Computed values

orthorhombic Hf2AlN (Immm) by PBEsol (remark: without LO-TO splitting) => ω_max(Γ) 638 cm⁻¹